Simulation summary

## BCuHg₂S₄ (No. 82)
hybrid DFT (HSE06) results
theoretical lowest direct bandgap: 1.25 eV

## GeO₄Ti (No. 65)
hybrid DFT (HSE06) results
theoretical lowest direct bandgap: 2.90 eV
theoretical E_g (with SOC): 2.90 eV

## AgZn2BO4 (Pmn21)
hybrid DFT (HSE06) results
theoretical lowest direct bandgap: 3.09 eV
density: 6.15 g/cc

## ordered Hg₀.₂₅Cd₀.₇₅Se (No. 215)
HSE06+D3 results
theoretical lowest direct bandgap: 1.12 eV
theoretical E_g (with SOC): 0.99 eV
density: 6.37 g/cc
decomposition energy ΔE_d (compound minus competing phases): 3 meV per atom

## GeIn₂Se (No. 122)
HSEsol results
theoretical lowest direct bandgap: 0.46 eV
theoretical E_g (with SOC): 0.36 eV
density: 5.52 g/cc
decomposition energy ΔE_d (compound minus competing phases): 28 meV per atom

## wurtzite-stannite Cu₂HgS₄Si
hybrid DFT (HSE06) results
theoretical lowest direct bandgap: 1.68 eV

## tin sesquioxide (Sn₂O₃) (No. 14)
hybrid DFT (HSE06) results
theoretical lowest direct bandgap: 2.65 eV
theoretical E_g (with SOC): 2.62 eV
density: 6.18 g/cc
decomposition energy ΔE_d (compound minus competing phases): 10 meV per atom

## Ga2Sn2O7 (C2/c)
hybrid DFT (HSE06) results
theoretical lowest direct bandgap: 3.34 eV
theoretical E_g (with SOC): 3.34 eV
density: 5.43 g/cc
decomposition energy ΔE_d (compound minus competing phases): 130 meV per atom